Q: What does rev-vdW-DF2 give for PbZn4Te2Se3 (Cm)?
A: The volume is 28 Å³ per atom.

Task: estimate the MACE-MPA-0 (machine-learned potential) result for La3Y3Zn3Al2Ga (Imm2).
Answer: shear modulus (Hill average) 28.64 GPa, Young's modulus (Hill average) 72.89 GPa, highest zone-centre vibration of the computed cell 201.1 cm⁻¹, energy of mixing from LaYZnAl and LaYZnGa in the F-43m structure -1.052 meV/atom, Poisson's ratio (Hill average) 0.273 and longitudinal speed of sound in a polycrystal 4.069 km/s